Computed values

According to r2SCAN, the (10-14) rhombohedral RuAgO3 surface (R-3) (terminated by Ag over RuO) has a mean of the two principal surface stresses (tension positive) of 0.2 N/m.
According to r2SCAN, the (110) tetragonal Al8Fe4Ca surface (I4/mmm) (terminated by CaFe2 over 2 Al and, on the other side, terminated by 2 Al over 2 Al and 2 Fe) has an average surface energy of 1.74 J/m2 and a mean surface stress (fxx + fyy)/2 (tension positive) of 0.7 N/m.
At the r2SCAN+rVV10 level, a neutral V_Cd center in monoclinic CdMg2Se3 (Cc) (Cd-rich) shows a formation energy of 4.35 eV.
At the r2SCAN level, monoclinic Ti2Te (C2/m) shows a mean atomic volume of 20.7 Å^3/atom.
According to r2SCAN, the (110) surface of SrSi2 (P4332) (ending in half a plane of Sr over SrSi2) has a mean of the two principal surface stresses (tension positive) of 1.4 N/m.
At the HSE06 level, the (110) tetragonal Al2SeS2 surface (I41md) (terminated by Al over a half layer of S and Se, from the bulk band edges) shows an E_vac − E_CBM of 2.72 eV.
At the DD-RSH-CAM level, an Al_Ge center in monoclinic GeS2O6 (P21/c) shows an ε(-/0) − Ev of 2.70 eV and an Ec − ε(-/0) of 4.57 eV.
At the r2SCAN level, a neutral V_O center in layered perovskite strontium orthotitanate (in the oxygen-rich limit, 4e position at fractional coordinates 0, 0, 0.16) shows a defect formation energy without geometry optimisation of 6.69 eV and a Δμ_tot of 0.0 μB.